Calculated properties

crystal & space group & functional & N(E) within ~0.4 eV of EF [states/eV per atom] \\
\hline
PtGeSb & P2_1/c & GGA-PBEsol & 0.153 \\